| Compound | Symmetry | Functional | Remark | Result |
|---|---|---|---|---|
| Ba2SbAsO7 | Imma | PBEsol | doubtful | average electronic part of the relative permittivity 4.727; directionally averaged long-wavelength refractive index 2.174 |
| Li2KCsCl4 | Cmmm, orthorhombic | HISS+SOC | doubtful: the cell and its end members may not have kept one structure | excess enthalpy over a mechanical mixture of Cmmm CsK3Cl4 and Cmmm CsLi3Cl4 118.0 meV atom⁻¹ |
| In4AlAs5 | R3m | MACE-MPA-0 (machine-learned potential) | - | elastic constant C44 18.94 GPa; Hill-averaged Poisson ratio 0.323; empirical-model Hv 3.324 GPa; speed of sound (longitudinal, polycrystalline) 4.082 km s⁻¹; transverse sound velocity v_t of the polycrystalline aggregate 2.089 km s⁻¹; Debye temperature from elastic wave velocities 228.5 K |
| Sc2Hf2O7 | C2/m | GW (G₀W₀@r2SCAN) | - | calculated E_g^dir 6.325 eV |